compound, symmetry, system, method, remark, result
the gas-phase abstraction IrCl(CO)3 + H → Ir(CO)3 + HCl, -, -, transition-state theory with Eckart tunneling on CCSD(T)//ωB97X-D3(BJ), "not checked against measurements; overstated, as the saddle lies below the reactants; strong spin-orbit coupling is left out; its basis overbinds saddles with such heavy atoms, so the barrier is probably too low", log10 of the high-pressure-limit rate constant (cm³ molecule⁻¹ s⁻¹) at 100 °C -8.7; log10 of the high-pressure-limit rate constant (cm³ molecule⁻¹ s⁻¹) at 200 °C -8.8; log10 of the high-pressure-limit rate constant (cm³ molecule⁻¹ s⁻¹) at 300 °C -9.0; log10 of the high-pressure-limit rate constant (cm³ molecule⁻¹ s⁻¹) at 400 °C -9.2
F2 adsorbed on amorphous InGaZnO4 with 6.9 OH per nm², -, "coverage 0.86 per nm², reacted: split into F (on Ga and Zn) and F (on Ga), 1 F-F bond opened", r²SCAN+rVV10, "one small patch, and a learned potential made the glass; the surface is metastable, as it has a lower form", "shortest bond from adsorbate F to surface Zn 2.09 Å; shortest bond from adsorbate F to surface Ga 1.78 Å; shortest hydrogen bond donated by surface O-H groups, H···F distance 2.01 Å"
pseudomorphic Os on Mo(100), -, -, RPBE, the same calculation in r2SCAN+rVV10 missed its lab check on wetting, "energy cost per film atom of growing monolayer 1 from strain-free bulk metal (negative when wetting is favoured) 0.00 eV; formation energy per atom of monolayer 2 relative to the unstrained bulk metal 1.08 eV; formation energy per atom of monolayer 3 relative to the unstrained bulk metal 0.82 eV; Δγ = (E_ML/sub − E_sub − N E_bulk)/A 0.01 J/m²; adsorption energy per atom of the first monolayer, free-atom reference (positive = exothermic) 7.59 eV; subsurface burial energy of the first monolayer, per atom (negative if burial is favored) 0.39 eV"
R-type H-MoTe₂ homobilayer with AbA BcB registry, -, "vertical pressure P_z = 4 GPa, site labels in bottom-up order, uppercase anions", rev-vdW-DF2, not checked against measurements; sensitive to the choice of valence shells, vertical separation between the closest atomic planes of neighboring layers 3.047 Å
the intrinsic stacking fault on (111) in a random fcc Al0.917Mg0.083 alloy, -, without segregation, DFT-r2SCAN, rough, fault-normal expansion 0.06 Å
c-BN, -, "carbon atom occupying a boron lattice site, charge state q = 0, spin S = 1/2, defect density 1×10²⁰ cm⁻³", HSE06 (partly with r²SCAN force constants) + T-matrix and Boltzmann transport, the same calculation in r2SCAN missed its lab check; leaves out scattering by the defect's spin or reorientation, mode-averaged phonon-defect scattering rate at 3 THz with only the interatomic force constants (IFCs) perturbed 0.038 ns⁻¹; mode-averaged phonon-defect scattering rate at 4 THz with only the interatomic force constants (IFCs) perturbed 0.13 ns⁻¹; mode-averaged phonon-defect scattering rate at 6 THz with only the interatomic force constants (IFCs) perturbed 0.71 ns⁻¹; mode-averaged phonon-defect scattering rate at 8 THz with only the interatomic force constants (IFCs) perturbed 2.7 ns⁻¹; mode-averaged phonon-defect scattering rate at 12 THz with only the interatomic force constants (IFCs) perturbed 25 ns⁻¹; mode-averaged phonon-defect scattering rate at 16 THz with only the interatomic force constants (IFCs) perturbed 63 ns⁻¹
alpha-quartz SiO₂, -, "iridium atom occupying a silicon lattice site, M_tot = 1 μ_B at q = -2, M_tot = 2 μ_B at q = -3, metastable state at q = -2", DFT-r2SCAN, the spin is unsure; an unsure charge correction, configuration-coordinate difference ΔQ between the q = -2 and q = -3 equilibrium geometries 4.45 amu^½ Å; largest single-atom relaxation between charge states -2 and -3 0.40 Å
Heusler MgNi₂In, "Fm3̄m, #225", DFT-r2SCAN optimised crystal structure, HSE06 + Boltzmann transport with a constant mean free path, the same calculation in r2SCAN missed its lab check; the mean Hall coefficient's sign depends on the scattering that is assumed, ordinary low-field Hall coefficient R_H at 295 K (negative for electrons) 0.078 ×10⁻¹⁰ m³/C
Σ21 (4-21)[11-2] symmetric tilt grain boundary in fluorite NiSi2, -, -, r²SCAN + Landauer transport, this method missed its lab check on pure metals' clean boundaries, areal resistance 3.38 fΩ m²; electron reflection coefficient R (mean) 64.7 %; Landauer conductance per unit area 0.1918 ×10¹⁵ S/m²
hydroxyl-covered monoclinic HfO₂(1̄11) with OH densities of 2.3 nm⁻² (terminal) and 2.3 nm⁻² (bridging), -, "O atom (in C5MoO5; bonded to C, and to Hf of the surface; one of 2 alike) of the adsorbed product of the step Mo(CO)6 → Mo(CO)5* + CO, surface coverage 0.76 nm⁻²", PBEsol ΔSCF on r²SCAN+rVV10 geometries, not checked against measurements; the product may have lower forms, core-level O 1s binding-energy shift (relative to O bonded to C in gaseous hexacarbonylmolybdenum) -1.40 eV
amorphous InZnO_x (In/Zn = 1/3), -, "O atom (neighbours Zn at 1.91 Å (which has 4 O), Zn at 1.93 Å (4 O), Zn at 2.00 Å (4 O), In at 2.11 Å (6 O)), quenched structure 3, no defects, broadening of 1 eV, energy axis shifted so the ZnO peak matches experiment", LAK with a full core hole on r²SCAN geometries, not checked against measurements; a learned potential made the glass, "X-ray absorption cross-section σ at O K-edge peak 1 of 2 0.81 Mb; O K-edge XANES peak height (absolute cross section, 2nd of 2 peaks) 1.27 Mb"
amorphous In-Ga-Zn-O (In:Ga:Zn = 2:1:2), -, "O atom (bonded to 1 In, 1 Ga and 1 Zn; 2.18 Å from the defect) at interstitial H (charge +1; as a hydroxyl; nearest metals Ga at 2.3 Å, Zn at 2.4 Å, Ga at 2.5 Å, Ga at 2.9 Å and In at 3.3 Å)", LAK on r²SCAN geometries, such values missed their lab check; a learned potential made the glass; includes a lasting rearrangement of the glass, NQCC C_Q for ¹⁷O 4.79 MHz
Co(0001) (clean surface), -, "reaction MoOF4 → MoF4* + O*, 0.84 nm² supercell", rev-vdW-DF2//r²SCAN+rVV10, r2SCAN+rVV10 missed its lab check on barriers; a higher saddle may lie on the way; a lower path may exist; a structure isn't fully relaxed; the adsorbed molecule has a nearly broken bond, barrier height measured from the adsorbed state 0.70 eV
3C-SiC, "F4̄3m, #216", "nitrogen interstitial, 3C polytype, charge +2, C2v symmetry", PBEsol at r²SCAN's lattice, -, nitrogen–carbon bond distance in the defect center 1.281 Å
surface reaction MoOCl₃(ads) + H(ads) → MoOCl₂(ads) + HCl(ads) on Mo(110), -, -, r²SCAN+rVV10//rev-vdW-DF2, this method puts whole depositions too far uphill, energy of reaction with all species adsorbed separately 2.39 eV
"AlN(10-10), with one NH2 on each top Al and one H on each top N, after replacing 4.3 NH2 per nm² by F", -, 0.93 nm² surface cell, r²SCAN+rVV10, -, Q_Bader (mean) of added F bound to 1 Al -0.89 e; average F–Al distance for added F with 1 bonded Al neighbours 1.675 Å
TiBr₂ on N/Ti-terminated TiN(100), -, -, RPBE//rev-vdW-DF2, the same calculation in rev-vdW-DF2 missed its lab check, "formation energy relative to Ti(s), HBr(g) and H₂(g) -2.86 eV"
rutile TiO₂ with 1 O replaced by N and 1 by F in a supercell of 16 formula units, -, "lowest arrangement found, stress-free, space group Fmm2, the ideal rutile cell's axes a ≤ b, single domain at 0 K and fixed strain", DFT-PBEsol, "the same calculation in r2SCAN+rVV10 missed its lab check; a very soft mode makes the permittivity uncertain along one axis; functionals disagree over twofold along one direction; functionals disagree on how polar it is; the cell is polar, so this may be a frozen ferroelectric's response; undoped rutile TiO2 comes out much too soft", lowest principal static k-value 145; intermediate principal static relative permittivity 206; largest eigenvalue of the static dielectric tensor 920
bare Ir(111) slab, -, "surface Ir atom (bonded to 9 Ir, and to O of the adsorbate; level with the adsorbate-free surface's top heavy atom) beside intact adsorbed MeOH, surface coverage 0.98 nm⁻²", PBEsol ΔSCF on r²SCAN+rVV10 geometries, -, iridium 4f7/2 electron binding energy below the Fermi level after calibration against a single experimental peak 60.66 eV; Ir 4f7/2 CLS relative to the substrate component -0.15 eV
O⁻ production by DEA to gas-phase HfOBr with HfBr as the neutral fragment, -, -, B2GP-PLYP-D3(BJ)//ωB97X-D3(BJ), not checked against measurements; spin-contaminated, thermodynamic threshold energy at 0 K 6.35 eV
the gas-phase dissociative electron attachment e⁻ + TaOF → TaO + F⁻, -, -, CCSD(T)//ωB97X-D3(BJ), not checked against measurements, thermodynamic threshold energy at 0 K 2.50 eV
AlH3(N(CH3)3) adsorbed on Al-terminated θ-CuAl2(001) precovered with 8.2 Cl per nm², -, surface cell area 1.46 nm², optB88-vdW//rev-vdW-DF2, the same calculation in rev-vdW-DF2 missed its lab check on clean surfaces; the surface itself rearranges; it binds differently on the clean surface, adsorption energy difference from the bare surface (positive if weaker) -0.59 eV
dissociation of adsorbed CH₃CNHCH₂ into adsorbed CH₃CNCH₂ and an adsorbed H atom on Ni-terminated δ-Ni₂Si(100) (axes b < a < c), -, -, rev-vdW-DF2, not checked against measurements, energy of reaction with all species adsorbed separately 0.27 eV
the gas-phase protolysis MoO2I2 + CH3OH → MoO2(CH3O)I + HI, -, -, r²SCAN-D4//ωB97X-D3(BJ), the same calculation in ωB97M-V missed its lab check on activation energies, H(TS) − H(separated reactants) at 298 K on the singlet (S = 0) surface 28.3 kJ mol⁻¹